## NaYSSe (space group R3m)
DFT (LDA) results
electron effective mass: 0.52 mₑ

## potassium tin tribromide (space group Cmcm)
DFT-HSE06 results
electron effective mass: 0.48 mₑ

## CuI2Br (space group P21/m)
v2-sregTM results
electron effective mass: 1.81 mₑ

## SnPb2TeO4Br2 (space group Amm2)
DFT-HSE06 results
electron effective mass: 0.32 mₑ

## KBaHgSb (space group F-43m)
TM results
electron effective mass: 0.22 mₑ

## ZrSnPtSe5S (space group Cm)
r2SCAN+rVV10 results
electron effective mass: 0.80 mₑ

## Hf2ZrS3Se3 (space group P31m), sheet, 2 layers
DFT-r2SCAN results
electron effective mass: 0.44 mₑ

## Ir4As4TeSe3 (space group R3)
DFT-r2SCAN results
electron effective mass: 0.99 mₑ

## BaCuBiTe3 (space group P21/m)
DFT-PBEsol results
electron effective mass: 0.21 mₑ

## Al2Ga2PAs2Sb (space group P1)
SCAN results
electron effective mass: 0.15 mₑ

## AlGeTe3 (space group P-31m), sheet, 2-layer slab
DFT-r2SCAN results
electron effective mass: 0.23 mₑ

## C3NH5Br (space group P-1), sheet, 2-layer slab
HLE17 results
remark: doubtful
electron effective mass: 4.03 mₑ

## KAg3ZrSe2S2 (space group Cmm2)
DFT-PBEsol results
electron effective mass: 0.27 mₑ

## Cs4Cu3AgO4 (space group Fmm2)
DFT-PBEsol results
electron effective mass: 0.37 mₑ

## Mg3CdAsSe2I (space group P1)
DFT-r2SCAN results
electron effective mass: 0.19 mₑ

## Li4SnPbS4Se2 (space group Cm)
TM results
electron effective mass: 0.73 mₑ

## CsPbCl2Br (space group P4/mbm)
DFT-r2SCAN results
electron effective mass: 0.26 mₑ

## Li6AsPS2Se6 (space group Cm)
EV93 results
electron effective mass: 1.31 mₑ

## FrRb2Br3 (space group P-3m1)
DFT-PBEsol results
electron effective mass: 0.35 mₑ

## Zn2SnSeS3 (space group Cm)
DFT-r2SCAN results
electron effective mass: 0.21 mₑ

## CdZn2STeSe (space group Cm)
rVV10 results
electron effective mass: 0.07 mₑ

## RbCdInI5Br (space group P1)
DFT-PBEsol results
electron effective mass: 0.50 mₑ

## GaAl3As2Sb2 (space group Cm)
DFT (LDA) results
electron effective mass: 0.10 mₑ

## Y4Al3GaO12 (space group P-1)
DFT-PBEsol results
electron effective mass: 0.59 mₑ

## Cd2AlIn3O8 (space group R-3m)
SCAN+rVV10 results
electron effective mass: 0.22 mₑ

## Bi4Sb2Se4Te5 (space group Cm), sheet, 2-layer slab
r2SCAN+D3(BJ) results
electron effective mass: 0.12 mₑ

## ScSbSe2Te (space group Cm), sheet, 1-layer
rVV10 results
electron effective mass: 0.34 mₑ

## hexagonal diamond (carbon)
DFT (LDA) results
electron effective mass: 0.37 mₑ
expt.: C (diamond, Fd-3m): electron mass = 0.386 m_e (single crystal, conductivity, time-resolved cyclotron resonance)

## CaInClBr2 (space group Cmcm)
r2SCAN+SOC results
electron effective mass: 1.88 mₑ

## Li4Pb2SnGeS4Se4 (space group P2)
DFT-PBEsol results
remark: doubtful
electron effective mass: 0.44 mₑ

## Mg5S3Se2 (space group Immm)
DFT-HSE06 results
remark: doubtful
electron effective mass: 0.31 mₑ

## titanium orthosilicate (space group P63mc)
DFT (LDA) results
electron effective mass: 2.70 mₑ